First-principles data

DFT-r2SCAN gives the (111) surface of BaAu (Cmcm) an electron work function of 2.41 eV. DFT-r2SCAN predicts that Al3CuLu2(11-23) (R-3m) has an electron work function of 3.74 eV. DFT-r2SCAN predicts that Ga2Ni3GeSi3(100) (Cmce) (spin-restricted) has an electron work function of 4.83 eV. DFT-r2SCAN gives the (112) surface of NbMo7 (P4/mmm) an electron work function of 4.50 eV. DFT-r2SCAN gives InCuPtNi(110) (Pmmm) (spin-restricted) an electron work function of 4.25 eV. DFT-r2SCAN gives GaCo3Lu2(10-11) (P63/mmc) an electron work function of 3.12 eV. DFT-r2SCAN predicts that the (10-13) surface of Fe2Co (P-3m1) has an electron work function of 4.92 eV. DFT-r2SCAN gives ε-ZrH2(213) (I4/mmm) an electron work function of 3.28 eV. DFT-r2SCAN gives L21 SnMnNi2(331) an electron work function of 4.24 eV. DFT-r2SCAN predicts that RhPdTe2(10-11) (P-3m1) has an electron work function of 4.78 eV. DFT-r2SCAN gives NiLa4BaS4(010) (Cmcm) (spin-restricted) an electron work function of 0.97 eV. DFT-r2SCAN gives NiTa(101) (P4/nmm) (spin-restricted) an electron work function of 4.71 eV. DFT-r2SCAN gives the (100) surface of W3Ni2N (P4132) (no spin) an electron work function of 4.47 eV. DFT-r2SCAN predicts that the (112) surface of TaGaSn (P4/nmm) has an electron work function of 4.47 eV. DFT-r2SCAN gives Pd2Ta3Hg6S6(0001) (P321) an electron work function of 4.46 eV. DFT-r2SCAN predicts that WTa2C3(101) (Pnma) has an electron work function of 4.73 eV. DFT-PBEsol gives the (001) surface of MgTi2O4 (Cmcm) an electron work function of 2.99 eV. DFT-r2SCAN predicts that the (001) surface of Zr2CuSb3 (P-4m2) has an electron work function of 4.66 eV. DFT-PBEsol gives the (10-10) surface of La3Mg3Ni2Zn (P-62m) (no spin) an electron work function of 2.70 eV. DFT-r2SCAN gives CdSc2YN(110) (P4/mmm) an electron work function of 2.76 eV. DFT-r2SCAN gives ThLaB4C2(0001) (R-3m) an electron work function of 2.52 eV. DFT-r2SCAN gives the (100) surface of Hf2CN (I41/amd) an electron work function of 2.57 eV. DFT-r2SCAN predicts that the (10-13) surface of Hf2Hg (P63/mmc) has an electron work function of 3.96 eV. DFT-r2SCAN gives Cu2NaSi2(103) (I4/mmm) an electron work function of 3.94 eV. DFT-r2SCAN predicts that MnSi(011) (Pnma) has an electron work function of 4.51 eV. DFT-r2SCAN gives TcYSi2(061) (Cmcm) an electron work function of 4.15 eV. DFT-r2SCAN gives Mg3Si2(111) (P4/mbm) an electron work function of 3.85 eV. DFT-r2SCAN predicts that Sn2Zr(111) (Fddd) has an electron work function of 4.17 eV. r²SCAN+rVV10 predicts that the (100) surface of Na2Sr5Ca4Sn3O4 (Cmmm) has an electron work function of 3.00 eV. DFT-r2SCAN gives α-Zr(10-12) (P63/mmc) an electron work function of 3.42 eV. In experiments on Zr (P63/mmc), the work function is 4.05 eV (thermionic). DFT-r2SCAN gives Ni4NbAs2(201) (P42/mnm) (spin-restricted) an electron work function of 4.67 eV. DFT-r2SCAN predicts that GaTaSi(131) (Cmcm) has an electron work function of 4.49 eV.